Calculated properties

## CeRhGa in Pnma
DFT (r2SCAN) results
D$_{calc}$: 8.71 g cm⁻³
formation energy ΔE$_{cp}$ relative to the most competing phases: 26 meV/atom
cohesive energy of the solid: 4.95 eV per atom
D(E$_F$): 1.29 per eV per atom

## K6OI4 in R-3c
DFT (r2SCAN) results
magnetic moment: 0.00 μB/atom

## kesterite Ag₂ZnGeS₄ (101) surface in I4̄
DFT (r2SCAN) results
E$_{surf}$: 0.42 J/m^2

## K3P in P63/mmc
HSE06+D3 results
formation energy from the elements: -0.34 eV per atom